Computed values

elpasolite InLiK2F6 by the Bethe-Salpeter equation (on r²SCAN's bands) -> lowest singlet exciton binding energy from the Bethe–Salpeter equation 2.170 eV, E(first bright exciton) − E(S_1) 434 meV, total oscillator strength of the lowest bright exciton 6.04 per nm³, ΔE_ST 470.0 meV
cubic perovskite MgRbF3 (Pm-3m, no. 221) by the Bethe-Salpeter equation (on r²SCAN's bands) -> lowest singlet exciton binding energy from the Bethe–Salpeter equation 1.402 eV, E(first bright exciton) − E(S_1) 0.000 meV, total oscillator strength of the lowest bright exciton 16.44 per nm³, f_osc (first bright exciton, optimal polarization) 16.4 per nm³, ΔE_ST 268.9 meV
layered α-AlLiO2 by the Bethe-Salpeter equation (on r²SCAN's bands) -> lowest singlet exciton binding energy from the Bethe–Salpeter equation 0.807 eV, E(first bright exciton) − E(S_1) 0.000 meV, ΔE_ST 277.1 meV
hexagonal KSiBO4 (P6_3, no. 173), gap: HSE06 by the Bethe-Salpeter equation (on r²SCAN's bands) -> lowest singlet exciton binding energy from the Bethe–Salpeter equation 0.965 eV, ΔE_ST 108.9 meV
double perovskite WCdBa2O6, gap: HSE06 by the Bethe-Salpeter equation (on r²SCAN's bands) -> lowest singlet exciton binding energy from the Bethe–Salpeter equation 1.139 eV, E(first bright exciton) − E(S_1) 364 meV, total oscillator strength of the lowest bright exciton 1.98 per nm³, f_osc (first bright exciton, optimal polarization) 2.0 per nm³, ΔE_ST 364.3 meV
monoclinic ThClF3 (C2/m, no. 12) by the Bethe-Salpeter equation (on r²SCAN's bands) -> lowest singlet exciton binding energy from the Bethe–Salpeter equation 1.912 eV, E(first bright exciton) − E(S_1) 159 meV, total oscillator strength of the lowest bright exciton 0.49 per nm³, f_osc (first bright exciton, optimal polarization) 1.5 per nm³, ΔE_ST 79.0 meV
wurtzite BeO (P6_3mc, no. 186), gap: HSE06 by the Bethe-Salpeter equation (on r²SCAN's bands) -> lowest singlet exciton binding energy from the Bethe–Salpeter equation 0.741 eV, E(first bright exciton) − E(S_1) 0.000 meV, total oscillator strength of the lowest bright exciton 6.74 per nm³, f_osc (first bright exciton, optimal polarization) 20.2 per nm³; vs experiment: exciton binding energy = 175 meV (wurtzite)
γ-LiBO2 by the Bethe-Salpeter equation (on r²SCAN's bands) -> lowest singlet exciton binding energy from the Bethe–Salpeter equation 0.663 eV, energy of the first non-dark singlet exciton relative to the lowest singlet 1 meV, ΔE_ST 70.7 meV